Relaxed structures from a DFT study of randomly placed Nb atoms on Al sites in NiAl (Pm-3m); 6.1 per 100 lattice sites, or 12% of the Al sites, begun with parallel moments

They can include metastable forms, forms that only their symmetry keeps from distorting, and reference structures, such as a clean host or a free molecule. Many lattices were held, and may come from another functional. Learned potentials proposed many of the starting structures, and made any amorphous part.

A periodic cell (93 Al, 13 Nb and 106 Ni atoms), relaxed in PBEsol with the lattice free:
212
Lattice="-0.0029 -11.5229 5.797 2.8974 -5.7546 -11.5816 14.5095 2.8839 2.8978" pbc="T T T"
Nb 4.34 -7.232 -10.124
Al 10.155 -4.346 -10.083
Ni 2.866 -5.784 -8.652
Ni 8.735 -5.799 -8.65
Ni 11.622 -5.784 -8.661
Ni 2.835 -8.651 -8.649
Ni 5.781 -8.646 -8.579
Ni 5.788 -5.792 -8.63
Al 7.258 -4.324 -7.252
Nb 4.367 -12.97 -7.248
Al 7.272 -10.052 -7.166
Al 4.282 -10.033 -7.184
Al 10.204 -10.044 -7.198
Al 4.299 -7.217 -7.19
Al 7.253 -7.193 -7.201
Al 10.197 -7.214 -7.224
Al 13.079 -7.202 -7.235
Al 4.287 -4.354 -7.244
Al 15.924 -4.354 -7.233
Al 10.211 -4.343 -7.249
Al 13.077 -4.341 -7.243
Ni 5.681 -2.906 -5.869
Ni 8.808 -2.924 -5.862
Ni 5.798 -14.472 -5.769
Ni 2.865 -14.386 -5.773
Ni 2.87 -11.498 -5.758
Ni 11.654 -11.501 -5.754
Ni 8.731 -8.583 -5.766
Ni 11.648 -8.607 -5.785
Ni 14.504 -8.625 -5.785
Ni 17.35 -8.628 -5.78
Ni 2.843 -5.779 -5.768
Ni 5.737 -5.751 -5.804
Ni 8.768 -5.755 -5.822
Ni 11.647 -5.78 -5.805
Ni 14.497 -5.779 -5.778
Ni 2.859 -2.873 -5.812
Ni 11.65 -2.91 -5.81
Ni 14.469 -2.911 -5.783
Ni 5.753 -11.451 -5.735
Ni 8.74 -11.478 -5.74
Ni 2.845 -8.628 -5.736
Ni 5.784 -8.61 -5.742
Al 7.246 -7.179 -4.354
Al 1.426 -4.307 -4.362
Al 4.284 -4.319 -4.353
Nb 7.24 -4.32 -4.37
Al 10.216 -4.333 -4.354
Al 13.089 -1.458 -4.36
Al 10.201 -1.445 -4.399
Al 7.249 -15.899 -4.284
Al 4.345 -15.847 -4.319
Al 4.307 -12.964 -4.321
Nb 7.229 -12.974 -4.336
Al 13.069 -12.962 -4.341
Al 10.188 -12.945 -4.287
Al 15.927 -10.056 -4.316
Al 4.318 -10.048 -4.319
Al 7.26 -10.03 -4.321
Al 10.183 -10.046 -4.348
Al 13.076 -10.045 -4.338
Al 4.325 -7.183 -4.34
Al 10.185 -7.177 -4.34
Al 13.081 -7.182 -4.342
Al 15.933 -7.196 -4.314
Al 13.066 -4.341 -4.343
Al 15.931 -4.324 -4.329
Al 15.929 -1.447 -4.315
Ni 2.87 -14.398 -2.852
Ni 5.761 -14.416 -2.869
Ni 8.736 -14.435 -2.881
Ni 11.636 -14.428 -2.879
Ni 14.479 -14.412 -2.895
Ni 2.869 -11.496 -2.884
Ni 5.76 -11.489 -2.896
Ni 8.713 -11.491 -2.887
Ni 11.671 -11.494 -2.887
Ni 14.488 -11.499 -2.891
Ni 2.866 -8.617 -2.913
Ni 5.789 -8.606 -2.91
Ni 8.716 -8.576 -2.901
Ni 11.655 -8.594 -2.914
Ni 14.506 -8.607 -2.881
Ni 2.85 -5.763 -2.922
Ni 5.769 -5.751 -2.904
Ni 11.646 -5.761 -2.902
Ni 8.744 -5.741 -2.89
Ni 14.498 -5.75 -2.881
Ni 2.864 -2.878 -2.911
Ni 5.694 -2.882 -2.87
Ni 8.799 -2.936 -2.894
Ni 11.663 -2.874 -2.923
Ni 14.502 -2.896 -2.885
Al 7.252 -12.975 -1.456
Al 10.198 -12.965 -1.464
Al 4.317 -12.943 -1.474
Al 1.425 -10.058 -1.471
Al 7.239 -10.064 -1.469
Al 4.328 -10.05 -1.469
Nb 10.205 -10.031 -1.454
Al 1.398 -7.19 -1.477
Al 4.332 -7.171 -1.484
Al 7.266 -7.173 -1.475
Al 1.403 -4.324 -1.496
Al 4.326 -4.338 -1.474
Al 7.274 -4.304 -1.454
Al 13.047 -4.313 -1.45
Al 7.253 -1.453 -1.456
Al 1.429 -1.434 -1.486
Nb 10.168 -1.416 -1.457
Al 13.081 -1.426 -1.46
Al 13.046 -12.966 -1.444
Nb 15.928 -12.969 -1.425
Al 13.102 -10.049 -1.44
Al 15.946 -10.045 -1.426
Al 10.188 -7.152 -1.443
Al 13.067 -7.179 -1.443
Al 15.932 -7.186 -1.426
Al 10.198 -4.331 -1.434
Al 15.926 -4.308 -1.441
Al 4.34 -1.466 -1.414
Ni 2.877 -8.593 -0.117
Ni 5.793 -8.597 -0.067
Ni 2.826 -5.744 -0.102
Ni 2.835 -2.919 -0.088
Ni 2.881 -11.511 -0.037
Ni 5.756 -11.536 -0.047
Ni 8.714 -11.528 -0.044
Ni 11.665 -11.505 -0.012
Ni 14.497 -11.497 0.029
Ni 8.693 -8.589 -0.029
Ni 11.653 -8.583 0.018
Ni 14.505 -8.605 0.014
Ni 5.837 -5.757 -0.044
Ni 11.63 -5.75 0.018
Ni 8.727 -5.746 0.005
Ni 14.483 -5.737 -0.009
Ni 5.85 -2.893 -0.002
Ni 8.708 -2.881 0.042
Ni 11.634 -2.874 0.017
Ni 14.484 -2.878 -0.017
Ni 5.823 -0.051 0.043
Ni 2.926 -0.038 0.017
Ni 14.511 -0.007 -0.014
Ni 8.639 -0.029 0.091
Ni 11.687 0.006 0.053
Al 1.439 -12.962 1.444
Al 4.294 -12.966 1.429
Nb 7.226 -13.002 1.426
Al 4.364 -10.09 1.405
Al 7.22 -10.071 1.396
Al 10.174 -10.075 1.423
Al 13.074 -10.046 1.441
Al 1.436 -7.161 1.441
Al 7.235 -7.186 1.438
Al 10.157 -7.19 1.439
Al 1.396 -4.343 1.444
Nb 4.33 -4.296 1.438
Al 10.171 -4.307 1.442
Al 13.046 -4.307 1.444
Al 13.051 -1.457 1.448
Al 15.941 -10.061 1.454
Nb 1.468 -10.032 1.47
Nb 4.307 -7.211 1.489
Al 13.075 -7.164 1.461
Al 7.283 -4.32 1.463
Al 4.362 -1.455 1.48
Al 7.254 -1.478 1.489
Al 10.172 -1.444 1.466
Al 10.168 1.401 1.471
Al 13.066 1.443 1.463
Ni 8.678 -11.511 2.805
Ni 11.689 -11.526 2.822
Ni 8.702 -8.65 2.825
Ni 5.755 -11.562 2.903
Ni 2.923 -11.525 2.926
Ni 14.513 -11.51 2.887
Ni 5.797 -8.696 2.93
Ni 11.629 -8.623 2.869
Ni 14.512 -8.612 2.89
Ni 5.886 -5.669 2.945
Ni 8.739 -5.748 2.88
Ni 11.596 -5.737 2.876
Ni 14.472 -5.721 2.885
Ni 5.832 -2.873 2.944
Ni 8.752 -2.873 2.919
Ni 11.605 -2.883 2.907
Ni 14.455 -2.87 2.875
Ni 11.607 -0.03 2.903
Ni 14.48 -0.023 2.858
Ni 14.485 2.854 2.891
Ni 3.005 -8.759 3.033
Ni 2.829 -5.612 2.982
Al 13.082 -10.076 4.333
Al 10.178 -7.194 4.349
Al 13.023 -7.191 4.335
Al 13.029 -4.303 4.336
Al 13.044 -1.437 4.346
Al 1.409 -10.118 4.38
Al 4.405 -10.133 4.421
Al 7.265 -10.139 4.352
Nb 10.17 -10.072 4.351
Al 4.374 -7.165 4.377
Nb 7.284 -7.229 4.375
Al 10.165 -4.32 4.352
Ni 11.632 -8.653 5.82
Ni 14.489 -8.637 5.786
Ni 11.595 -5.734 5.796
Ni 14.406 -5.721 5.764
Ni 5.847 -8.703 5.865
Ni 8.708 -8.68 5.887
Al 13.044 -7.185 7.232

A periodic cell (93 Al, 13 Nb and 106 Ni atoms), relaxed in PBEsol with the lattice free:
212
Lattice="-2.8752 5.8108 -11.6014 2.8765 -11.6071 -5.7938 -14.3861 -2.9044 0.003" pbc="T T T"
Al -12.944 -7.238 -15.952
Al -1.407 -4.353 -15.964
Al -10.124 -7.274 -15.873
Al -4.27 -7.259 -15.885
Al -7.215 -4.351 -15.908
Al -4.316 -4.37 -15.92
Al -7.217 -7.299 -15.837
Ni -11.557 -8.743 -14.467
Ni -14.362 -5.776 -14.526
Ni -8.683 -5.763 -14.463
Ni -5.746 -5.798 -14.455
Ni -2.815 -5.805 -14.485
Ni 0.002 -5.81 -14.502
Ni -11.529 -5.743 -14.5
Ni -14.39 -2.878 -14.545
Ni -11.532 -2.863 -14.524
Ni -8.66 -2.854 -14.493
Ni -5.76 -2.917 -14.479
Ni -2.817 -2.926 -14.501
Ni -8.684 -8.757 -14.426
Al -4.28 -4.36 -13.058
Al -12.977 -4.288 -13.055
Al -12.99 -1.458 -13.064
Al -1.41 -1.423 -13.06
Al -12.972 -10.192 -13.018
Al -10.113 -10.207 -13.023
Nb -12.948 -7.233 -13.014
Al -10.106 -7.238 -13.035
Nb -7.223 -7.244 -13.003
Al -4.276 -7.221 -13.041
Al -1.409 -7.247 -13.032
Al -10.103 -4.293 -13.04
Al -7.208 -4.297 -13.045
Al -1.416 -4.339 -13.039
Al -15.81 -1.425 -13.041
Nb -10.094 -1.378 -13.024
Al -7.184 -1.426 -13.043
Nb -4.294 -1.425 -13.011
Nb -7.209 1.472 -13.023
Al -4.265 1.501 -13.02
Ni -11.534 -8.804 -11.557
Ni -8.67 -8.791 -11.597
Ni -5.72 -8.699 -11.604
Ni -2.855 -8.677 -11.622
Ni 0.001 -8.722 -11.579
Ni -14.39 -5.757 -11.559
Ni -2.824 -5.776 -11.607
Ni -0.005 -5.82 -11.574
Ni -11.542 -5.69 -11.574
Ni -8.658 -5.689 -11.594
Ni -5.744 -5.738 -11.607
Ni -14.422 -2.886 -11.569
Ni -11.566 -2.866 -11.563
Ni -8.622 -2.871 -11.577
Ni -5.732 -2.93 -11.581
Ni -2.838 -2.918 -11.584
Ni -14.423 -0.028 -11.562
Ni -2.841 0.044 -11.56
Ni -14.408 2.91 -11.588
Ni -5.707 2.937 -11.567
Ni -2.853 2.922 -11.565
Ni -11.627 -0.058 -11.478
Ni -8.538 -0.041 -11.471
Ni -5.734 0.028 -11.52
Ni -11.558 2.922 -11.532
Ni -8.624 2.942 -11.531
Al -7.164 -10.177 -10.18
Al -4.31 -10.171 -10.19
Nb -10.094 -7.24 -10.17
Al -7.203 -7.214 -10.159
Al -4.3 -7.163 -10.242
Al -1.412 -7.24 -10.163
Al -4.279 -4.332 -10.158
Al -12.958 -10.195 -10.113
Al -10.063 -10.211 -10.113
Al -12.966 -7.254 -10.119
Al -1.398 -4.351 -10.139
Al -12.98 -4.327 -10.119
Al -10.087 -4.285 -10.124
Al -7.198 -4.339 -10.133
Al -13.005 -1.476 -10.089
Al -10.073 -1.478 -10.093
Al -7.142 -1.48 -10.1
Al -4.29 -1.453 -10.113
Al -1.452 -1.44 -10.13
Al -13.012 1.436 -10.095
Nb -10.076 1.417 -10.118
Al -15.83 1.453 -10.135
Al -7.141 1.481 -10.081
Al -4.3 1.465 -10.118
Al -1.452 1.458 -10.111
Al -4.294 4.366 -10.148
Ni -5.682 -8.566 -8.856
Ni -2.926 -8.575 -8.86
Ni -11.493 -11.65 -8.675
Ni -8.584 -11.638 -8.716
Ni -11.519 -8.747 -8.685
Ni -8.584 -8.706 -8.712
Ni -0.05 -8.729 -8.69
Ni -11.527 -5.772 -8.693
Ni -8.648 -5.769 -8.691
Ni -5.722 -5.777 -8.733
Ni -2.858 -5.784 -8.731
Ni 0.005 -5.815 -8.684
Ni -5.723 -2.951 -8.694
Ni -14.427 -2.909 -8.659
Ni -11.548 -2.902 -8.663
Ni -8.621 -2.913 -8.659
Ni -2.845 -2.924 -8.711
Ni -0.011 -2.876 -8.683
Ni -14.449 -0.031 -8.659
Ni -11.567 -0.042 -8.662
Ni -5.715 0.005 -8.663
Ni -2.857 0.011 -8.688
Ni -2.878 2.906 -8.689
Ni -8.582 -0.032 -8.648
Ni -8.59 2.897 -8.635
Ni -5.697 2.928 -8.65
Al -10.014 -10.172 -7.261
Nb -6.984 -10.165 -7.266
Nb -4.356 -10.184 -7.255
Al 1.429 -10.175 -7.25
Al -10.062 -7.269 -7.263
Al -1.459 -7.257 -7.271
Al 1.438 -7.29 -7.253
Al -12.928 -7.25 -7.286
Al -7.164 -7.236 -7.279
Al -4.307 -7.232 -7.266
Al -10.1 -4.358 -7.266
Al -7.188 -4.377 -7.279
Al -4.286 -4.37 -7.278
Al -1.409 -4.366 -7.277
Al -10.091 -1.457 -7.267
Al -7.16 -1.488 -7.266
Al -4.288 -1.465 -7.29
Al -10.045 -13.062 -7.242
Nb -1.666 -10.158 -7.237
Al -12.965 -4.347 -7.246
Al -12.985 -1.466 -7.225
Al -1.439 -1.45 -7.242
Al -10.065 1.404 -7.223
Al -4.296 1.45 -7.234
Al -7.17 1.457 -7.244
Al -1.451 1.454 -7.228
Ni -5.727 -2.963 -5.884
Ni -8.674 -2.93 -5.877
Ni -2.839 -2.927 -5.867
Ni -5.75 -0.015 -5.854
Ni -11.478 -11.62 -5.829
Ni -8.591 -11.6 -5.8
Ni -0.015 -11.6 -5.786
Ni 0.013 -8.759 -5.813
Ni -11.497 -8.715 -5.84
Ni -8.594 -8.7 -5.819
Ni -11.53 -5.808 -5.835
Ni -8.656 -5.794 -5.849
Ni -5.758 -5.777 -5.832
Ni -2.853 -5.768 -5.824
Ni 0.05 -5.77 -5.843
Ni -14.381 -2.903 -5.79
Ni -11.535 -2.909 -5.832
Ni 0.025 -2.889 -5.836
Ni -14.408 -0.044 -5.762
Ni -11.528 -0.036 -5.802
Ni -8.62 -0.048 -5.846
Ni -2.851 0.001 -5.823
Ni -5.718 -8.57 -5.676
Ni -2.987 -8.604 -5.66
Ni -5.748 -11.732 -5.625
Ni -2.93 -11.73 -5.623
Al -7.203 -1.544 -4.476
Al -10.066 -10.144 -4.38
Al -10.081 -7.256 -4.4
Al 1.478 -7.255 -4.382
Al -12.931 -7.242 -4.394
Al -7.222 -7.217 -4.381
Nb -1.39 -7.237 -4.374
Al -12.951 -4.351 -4.367
Al -10.109 -4.356 -4.41
Al -7.223 -4.338 -4.424
Al -4.299 -4.349 -4.382
Al -1.4 -4.3 -4.379
Al -10.099 -1.497 -4.416
Nb -4.285 -1.489 -4.387
Al -4.341 1.448 -4.369
Al -7.19 -10.124 -4.345
Al -4.323 -7.148 -4.274
Al -12.951 -1.465 -4.349
Al -1.402 -1.444 -4.348
Al -1.453 1.429 -4.328
Ni -8.603 -0.163 -3.075
Ni -5.856 -0.136 -3.051
Ni -8.658 -5.775 -3.022
Ni -5.829 -5.73 -2.969
Ni -8.666 -2.918 -2.978
Ni -11.524 -5.817 -2.944
Ni -2.811 -5.701 -2.923
Ni 0.062 -5.728 -2.916
Ni -14.358 -2.897 -2.889
Ni -11.526 -2.914 -2.92
Ni -5.804 -2.93 -2.931
Ni -2.818 -2.89 -2.88
Ni 0.035 -2.879 -2.913
Ni -2.904 0.006 -2.874
Al -10.057 -1.461 -1.457
Al -12.958 -4.361 -1.442
Nb -10.075 -4.373 -1.441
Al -7.225 -4.333 -1.422
Al -7.221 -1.49 -1.437
Al -4.342 -1.447 -1.424
Al -1.419 -1.438 -1.442
Ni -14.37 -2.901 -0.001

A periodic cell (93 Al, 13 Nb and 106 Ni atoms), relaxed in PBEsol with the lattice free:
212
Lattice="0.0002 -5.7413 11.7127 -8.6259 8.6152 5.8577 -11.5227 -8.6308 -2.9384" pbc="T T T"
Al -12.906 -7.161 -1.544
Al -10.061 -7.165 -1.461
Ni -14.467 -5.715 -0.18
Ni -11.481 -8.647 -0.149
Ni -11.482 -5.71 0
Ni -8.67 -5.746 0.074
Ni -8.664 -2.88 0.12
Ni -5.905 -2.982 0.229
Al -4.358 -1.479 1.427
Al -1.384 -1.466 1.395
Nb -13.025 -7.215 1.455
Al -10.133 -7.211 1.486
Al -15.807 -4.358 1.471
Al -12.992 -4.335 1.491
Al -10.118 -4.302 1.52
Al -4.317 -4.34 1.498
Al -12.949 -1.45 1.462
Al -10.088 -1.4 1.502
Al -7.26 -1.413 1.515
Al -7.279 -4.354 1.567
Ni -2.859 0.01 2.608
Ni -2.831 -2.905 2.788
Ni -5.8 0.046 2.824
Ni -8.681 -8.624 2.942
Ni -17.235 -2.916 2.941
Ni -14.404 -2.891 2.949
Ni -5.791 -2.882 2.93
Ni -20.081 -0.044 2.908
Ni -14.362 -0.026 2.919
Ni -11.528 0.01 2.944
Ni -5.752 2.887 2.878
Ni -5.782 -5.762 2.96
Ni -11.521 -5.712 2.985
Ni -8.682 -5.745 2.965
Ni -11.532 -2.851 2.953
Ni -8.668 -2.846 2.98
Ni -17.227 -0.068 2.951
Ni -8.644 0.027 2.979
Ni -8.588 2.857 2.993
Ni -11.493 -8.599 3.083
Ni -14.404 -5.707 3.115
Al -10.08 -10.092 4.385
Al -7.222 -7.189 4.362
Al -10.074 -7.148 4.411
Al -12.949 -4.273 4.433
Al -10.092 -4.273 4.406
Al -7.203 -4.289 4.4
Al -4.296 -4.262 4.362
Al -18.663 -1.485 4.379
Al -15.811 -1.472 4.432
Al -12.959 -1.429 4.411
Al -10.09 -1.407 4.409
Al -7.164 -1.391 4.403
Nb -4.234 -1.366 4.386
Nb -1.488 -1.354 4.39
Nb -15.804 1.443 4.408
Al -10.075 1.431 4.42
Al -7.134 1.422 4.429
Nb -4.242 1.391 4.416
Al -12.956 1.452 4.412
Nb -13.047 4.339 4.391
Al -10.037 4.256 4.438
Al -7.125 4.272 4.418
Al -12.933 -10.075 4.475
Al -12.922 -7.133 4.482
Al -15.843 -4.289 4.46
Ni -8.656 -8.623 5.782
Ni -5.77 -5.758 5.785
Ni -8.659 -5.714 5.802
Ni -8.66 -2.846 5.825
Ni -11.483 -11.507 5.86
Ni -14.391 -8.59 5.901
Ni -11.467 -8.596 5.866
Ni -14.38 -5.71 5.916
Ni -11.496 -5.708 5.876
Ni -17.289 -2.89 5.908
Ni -14.378 -2.873 5.897
Ni -11.519 -2.864 5.866
Ni -0.009 -2.889 5.9
Ni -5.764 -2.843 5.854
Ni -17.289 -0.033 5.887
Ni -14.379 -0.02 5.906
Ni -11.523 -0.003 5.886
Ni -8.626 0.005 5.873
Ni -8.579 2.841 5.882
Ni -11.505 2.853 5.894
Ni -5.734 2.88 5.947
Ni -11.444 5.673 5.898
Ni -8.553 5.693 5.863
Ni -2.805 -2.887 6.008
Ni -5.782 0.016 6.01
Ni -14.438 2.87 6.014
Ni -2.85 0.058 6.195
Al -7.241 -7.173 7.211
Al -10.065 -10.051 7.266
Al -12.926 -10.038 7.294
Al -4.342 -7.252 7.28
Al -15.842 -7.171 7.31
Al -12.922 -7.167 7.317
Al -10.053 -7.156 7.283
Nb -4.296 -4.356 7.321
Al -15.842 -4.31 7.33
Al -12.938 -4.306 7.331
Al -10.066 -4.288 7.299
Al -7.234 -4.277 7.26
Al -12.949 -1.454 7.33
Al -7.211 -1.45 7.33
Al -18.763 -1.439 7.34
Al -15.853 -1.448 7.334
Al -10.076 -1.439 7.307
Al -12.959 1.423 7.339
Al -10.065 1.421 7.319
Al -10.018 4.261 7.304
Al -7.162 4.3 7.347
Al -1.4 -4.343 7.359
Al -4.323 -1.435 7.393
Al -15.867 1.401 7.371
Al -7.197 1.45 7.362
Al -4.341 1.479 7.434
Ni -5.922 -8.737 8.515
Ni -5.879 -5.732 8.626
Ni -11.474 -11.453 8.74
Ni -14.384 -8.59 8.703
Ni -11.461 -8.583 8.735
Ni -8.638 -8.64 8.661
Ni -14.381 -5.755 8.743
Ni -8.638 -5.737 8.731
Ni -11.525 -0.019 8.749
Ni -8.634 -0.01 8.748
Ni -8.608 5.731 8.746
Ni -8.622 -11.472 8.774
Ni -17.274 -5.776 8.756
Ni -11.477 -5.745 8.754
Ni -17.288 -2.897 8.77
Ni -14.398 -2.892 8.764
Ni -11.511 -2.891 8.756
Ni -8.643 -2.877 8.757
Ni -5.774 -2.862 8.802
Ni -14.405 -0.029 8.791
Ni -5.787 0.01 8.827
Ni -11.493 2.866 8.762
Ni -8.625 2.88 8.776
Ni -5.775 2.898 8.847
Ni -2.845 -5.755 8.896
Ni -2.877 -2.882 8.855
Nb -12.94 -10.001 10.236
Al -10.03 -10.017 10.246
Nb -7.152 -7.254 10.242
Al -15.813 -7.212 10.197
Al -12.926 -7.158 10.225
Al -10.041 -7.19 10.24
Nb -4.391 -7.219 10.238
Al -18.728 -4.378 10.207
Al -15.817 -4.351 10.192
Al -12.948 -4.346 10.206
Al -10.073 -4.33 10.216
Al -7.2 -4.337 10.207
Al -15.84 -1.459 10.189
Al -12.969 -1.475 10.193
Al -10.074 -1.453 10.177
Al -7.205 -1.442 10.216
Al -4.325 -1.423 10.245
Al -12.974 1.423 10.197
Al -10.071 1.42 10.175
Al -7.195 1.453 10.223
Al -10.081 4.34 10.235
Al -7.243 -10.057 10.266
Al -4.371 -4.328 10.26
Al -1.422 -4.305 10.276
Al -7.21 4.327 10.261
Ni -17.22 -5.789 11.633
Ni -17.257 -2.937 11.588
Ni -14.397 -2.919 11.628
Ni -11.525 -2.894 11.622
Ni -8.618 -2.886 11.619
Ni -14.423 -0.045 11.636
Ni -11.537 -0.033 11.559
Ni -8.607 0.005 11.609
Ni -11.529 2.823 11.578
Ni -8.634 2.848 11.638
Ni -14.414 -8.598 11.732
Ni -14.382 -5.777 11.673
Ni -11.507 -5.746 11.702
Ni -8.654 -5.732 11.717
Ni -2.882 -5.746 11.697
Ni -5.799 -2.854 11.674
Ni -2.883 -2.824 11.666
Ni -5.767 0.016 11.662
Ni -11.489 -8.592 11.753
Ni -5.826 -5.69 11.807
Al -15.89 -1.513 13.034
Al -15.797 -4.357 13.122
Al -12.945 -4.321 13.139
Al -4.341 -4.256 13.1
Al -12.938 -1.457 13.099
Nb -10.04 -1.474 13.136
Al -4.349 -1.387 13.115
Al -15.822 -7.198 13.182
Nb -18.643 -4.342 13.159
Al -10.08 -4.321 13.177
Al -7.253 -4.258 13.172
Al -7.181 -1.417 13.155
Nb -10.092 1.431 13.155
Al -7.189 1.413 13.169
Ni -14.426 -2.873 14.498
Ni -11.511 -2.887 14.648
Ni -5.717 -0.002 14.636
Ni -11.412 -0.084 14.675
Ni -8.561 -0.044 14.723
Ni -8.606 2.817 14.708
Al -7.131 1.393 16.116
Al -10.04 1.383 16.152
